Computed values

When the Pt-Ni-Al compound PtNiAl2 in Pmmm, orthorhombic is calculated with PBE, the lattice constant a is 2.984 Å, the lattice constant b is 3.021 Å, the lattice constant c is 5.957 Å, the density is 9.513 g/cm³, the mean distance to the nearest neighbour is 2.563 Å and the shortest distance between two atoms is 2.530 Å.